| compound | case | functional | remark | barrier height for diffusion across [100] (lowest metastable state on the path taken as zero) [eV] | TS energy across [100] relative to the unreconstructed defect [eV] |
|---|---|---|---|---|---|
| Hf vacancy on Si-terminated C49 HfSi2(021) | ideal cut | PBEsol | the same calculation in r2SCAN missed its lab check on pure metals' adatoms; its lowest form is Si vacancy plus Hf vacancy plus Si adatom; a lower path may exist; a lower form of the defect may exist; another, rearranged cut of this plane is lower; this ideal face wouldn't be stable in equilibrium | 3.32 | 3.13 |